## orthorhombic CZSiS
a fit to the RPA's screening (on r²SCAN's bands) results
inverse screening length: 1.31 Å⁻¹

## half-Heusler HfCoSb, without spin polarization
r2SCAN results
crystal density: 10.89 g/cm^3
cohesive energy (E_coh): 5.24 eV atom⁻¹

## NiTe [P4/nmm]
r²SCAN+rVV10 results
maximum local magnetic moment: 0.48 μ_B
Js: 0.00 T
abs(P(EF)): 0.00 %
lowest energy among non-FM spin configurations, referenced to FM: -9 meV per magnetic atom

## rhombohedral LiSbTeO6 [R3]
r2SCAN results
bulk modulus: 132 GPa

## Mn2Rh [I4/mmm]
r²SCAN+rVV10 results
magnetization M: 0.00 μ_B/atom

## hexagonal Li3PdCu3 (41-50) surface [P6_3/m]
r2SCAN results
E_surf: 0.89 J/m2

## rhombohedral La2Pt6Al [R-3m]
r2SCAN results
formation enthalpy: -1.06 eV atom⁻¹

## HfZr4N6 [Cmcm]
r2SCAN results
crystal density: 7.77 g/cm^3
signed distance to the hull of all other phases (positive above): 39 meV per atom
cohesive energy (E_coh): 7.10 eV atom⁻¹
density of states at the Fermi energy: 0.24 per eV per atom